With DFT (r2SCAN), we obtain for SrCaMoTe4 (P2/m, No. 10) a ΔHf of -1.22 eV per atom.